DFT results

Within DFT (r2SCAN), an Al dopant on a Ga site (Al_Ga) in orthorhombic TiPt₂Ga [No. 59] (1 in 8) is found to have a DOS within ~0.4 eV of EF of 0.529 states/eV per atom. A Na dopant on a Pb site (Na_Pb) (6-fold site) in tetragonal Pb₃O₄ [No. 135] (1 in 12) was studied in DFT (r2SCAN), where its substitutional energy equals 2.80 eV. Within PBEsol+D3(BJ), trigonal Cs₃Cl₂Br [No. 164] is found to have a calculated VBM–CBM gap of 4.83 eV. Within DFT (r2SCAN), a neutral La vacancy defect (Va_La) in tetragonal La₂VRh₃As₄ [No. 115] (30-atom cell) is found to have a DOS within ~0.4 eV of EF of 0.497 states/eV per atom, a spin polarization P close to the Fermi level of 3.47 %, a total magnetization of the cell of 6.488 μ_B and a largest on-site spin moment of 2.196 μ_B.